r²SCAN gives indium on the magnesium site in MgHgSi<sub>2</sub>P<sub>4</sub> (I-4) (1 of 8 replaced) a calculated widest gap near the Fermi level of 1.706 eV and a calculated gap between filled and empty levels of 0.000 eV.
HSE06 predicts that a neutral lithium interstitial in beta-CaB<sub>2</sub>H<sub>8</sub> (P4<sub>2</sub>/m) (44 atoms per supercell) has a calculated widest gap near the Fermi level of 5.918 eV and a calculated gap between filled and empty levels of 0.000 eV.
r²SCAN gives neutral antisite titanium on the tantalum sublattice (8-fold site) in MgTiTa<sub>2</sub>O<sub>8</sub> (C2) (pure-element reservoirs, 24-atom supercell) a formation energy of 2.7 eV.
r²SCAN+D3(BJ) predicts that P substituting for O (site 2 of 3) in LaBiAl2O6 (Imm2) (4.17% P) has a net spin moment of the cell of 1 μB and a largest spin moment on one atom of 0.258 μB.
r²SCAN gives CdGePAs (Cc) a calculated widest gap near the Fermi level of 0.652 eV and a calculated gap between filled and empty levels of 0.652 eV.
LDA gives SrCa2Au (P4/mmm) a density of states within about 0.4 eV of the Fermi level of 0.902 states/eV per atom.
OFR2 gives cadmium on the indium site in AISe (AgInSe<sub>2</sub>) (R-3m) (1 of 7 replaced) a density of states within about 0.4 eV of the Fermi level of 0.380 states/eV per atom.
r²SCAN predicts that Y<sub>3</sub>Zn<sub>2</sub>Ga (P-3m1) has a volume of 23 Å³ per atom.
PBEsol gives cadmium on the silver site (site 3 of 4) in Ag<sub>2</sub>F<sub>5</sub> (P-1) (1 of 8 replaced) a density of states within about 0.4 eV of the Fermi level of 0.264 states/eV per atom.
PBEsol gives the (100) surface of MnAu2Ag (I-4m2) (8.0 Å film) a work function of 4.6 eV.
LAK gives a (101)-oriented surface of rubidium palladium iodide (Rb2PdI6) (I4/m) (t_film = 6.3 Å) (remark: doubtful: it includes the strain energy of another functional's geometry) a surface energy of 0.1 J/m².
r²SCAN gives a (010)-oriented LaRu<sub>2</sub>B<sub>2</sub> surface (Fddd) (6.8 Å thick film) a work function of 3.9 eV.